Calculated properties

crystal  symmetry  theory  atomic volume [Å3/atom]
LaGaSe₂  P2₁/m, monoclinic  DFT-PBEsol  24
Ge2Sn  Imm2  PET-MAD-S 1.6 (machine-learned potential)  27
ordered InP₀.₇₅Sb₀.₂₅  Amm2, orthorhombic  DFT-HSE06  28
InAlSb2  P3m1  DFT (LDA)  31